Calculated properties

Crystal & Symmetry & Case & Theory & Remark & Result \\
\hline
Ir7 La3 Pt2 & C2/m & point defect Hf$_{\mathrm{La}}$ (16-fold site), 1/9 substitution & HSE06 hybrid DFT & doubtful: it includes the strain energy of another functional's geometry & substitution energy 0.04 eV \\
Ca4PdAg & P4/mmm & neutral Ag-on-Pd antisite, 24-atom cell, from the pure elements & r2SCAN meta-GGA & - & formation energy 1.17 eV \\
C3 N2 Zr6 & C2/m & neutral point defect V$_{\mathrm{C}}$ (site 1 of 2), vs. pure elements, 33 atoms/cell & OFR2 & doubtful: it includes the strain energy of another functional's geometry & formation energy 2.89 eV \\
Mg3 O2 Sc9 & P$\bar{3}$m1 & point defect Cu$_{\mathrm{Mg}}$ (site 2 of 2), 1/6 substitution & HSE06 hybrid DFT & doubtful: it includes the strain energy of another functional's geometry & substitution energy -0.12 eV \\